DFT results

## rhombohedral CuMg₃Y₂ [R3̄m, No. 166], Lu atom occupying an Y lattice site (Lu_Y), site fraction 1/8
SG4 results
ΔE_sub: 0.12 eV

## C15 TaV₂, Co atom occupying a vanadium lattice site (Co_V), site fraction 1/16
PET-OMat-S (machine-learned potential) results
ΔE_sub: -0.74 eV

## orthorhombic Te [P2₁2₁2₁, No. 19], substitutional Sb (Sb_Te) (site 2 of 4), site fraction 1/32
PET-OMAD-S (machine-learned potential) results
ΔE_sub: 0.20 eV

## monoclinic In₃ScSe₆Y₂ [C2/m, No. 12], Pb atom occupying an In lattice site (Pb_In) (site 2 of 2), site fraction 1/12
HSE results
remark: doubtful: it includes the strain energy of another functional's geometry
ΔE_sub: 1.13 eV